r2SCAN+rVV10 run on Ta4Ga2N (Pbam) finished: incompressibility = 217 GPa
DFT-PBEsol run on Ti4AlC3 (0001) surface (P63/mmc, no. 194) finished: surface energy = 2.09 J m-2
DFT-r2SCAN run on MgZr5In3 (P63/mcm, no. 193) finished: formation energy = -0.34 eV per atom
DFT-r2SCAN run on Lu5Si3C (P63/mcm, no. 193) finished: total magnetic moment per atom = 0.00 μB per atom
G0W0@r2SCAN (with r2SCAN's spin-orbit coupling added) run on BiGaS3 (Ama2) finished: smallest direct bandgap in single-shot GW (G₀W₀) with spin–orbit effects = 2.39 eV, computed difference between the direct and fundamental band gaps (G0W0+SOC) = 0.14 eV
r2SCAN+U ΔSCF, scaled to measurement run on CsGdSiS4 (P212121) finished: estimated E_abs (Ce³⁺, lowest 4f→5d) = 2.93 eV
r2SCAN+rVV10 run on AgCuHgSnTe4 (I-4, no. 82) finished: lowest antisite pair formation energy = 0.10 eV
DFT-r2SCAN run on ScNiP (Pnma, no. 62), O in an interstitial position (O_i) finished: binding energy (BE) of one additional O atom = 1.51 eV, change in cell volume induced by one extra oxygen atom = 9.6 Å³, change in total magnetization of the cell upon insertion of one O atom = 0.00 μ_B
DFT-r2SCAN run on Hf2ZrAs (Cmcm, no. 63) finished: total magnetic moment per atom = 0.00 μB per atom
DFT-r2SCAN run on Sc4Ti3O12 (P-1, no. 2) finished: incompressibility = 203 GPa
DFT-r2SCAN run on MnGa2 (P4/mmm) finished: largest atom-resolved magnetic moment = 2.54 μ_B, magnetization = 0.00 T, abs((N_↑ − N_↓)/(N_↑ + N_↓)) at EF = 0.00 %, energetic preference for ferromagnetism over the lowest-lying alternative ordering = -30 meV per magnetic atom
r2SCAN+rVV10 run on Y4BeI5 (C2/m) finished: incompressibility = 30 GPa
r2SCAN+rVV10 run on Pb3SnTe4 (R-3m) finished: computed energy gap = 0.76 eV
DFT-PBEsol run on Ta5Au (Cmmm, no. 65), Co as a dilute alloying solute finished: solution energy of Co on the Au site = -0.26 eV, E_sol(Co_Au) at the solubility limit = 0.53 eV, misfit volume of substitutional cobalt on the gold sublattice = -5.8 Å³
DFT-r2SCAN run on W5Pt3 (Cmmm, no. 65) finished: density = 20.24 g/cm^3, formation energy with respect to competing phases = 99 meV/atom, energy of cohesion = 7.21 eV per atom, Fermi-level density of states = 0.57 per eV per atom
DFT-r2SCAN run on Mg4Ir7As6 (Im-3m) finished: formation energy = -0.51 eV per atom